Computed values

a-In–Ga–Zn–O with cation ratio In:Ga:Zn = 1:3:2, O atom (bonded to 2 Ga and 2 Zn; 2.64 Å from the defect) at interstitial H (charge -1; as H on metal; nearest metals Zn at 1.6 Å, Ga at 1.9 Å, Ga at 2.7 Å, Zn at 2.7 Å and Zn at 3.6 Å) / HSE06 on r2SCAN geometries (remark: such values missed their lab check; a learned potential made the glass; usually not the lowest form at this charge) / ¹⁷O QCC (C_Q) 3.05 MHz